Simulation summary

Formula & Symmetry & Case & Method & Result \\
\hline
rock-salt cadmium(II) selenide & - & - & PW91 & mean Fermi velocity ⟨v$_F$⟩ 4.151 10⁵ m/s \\
Mn3Fe4Co & C2/m & -1% uniaxial strain along [100] & PBEsol & average volume per atom 11 Å³/atom \\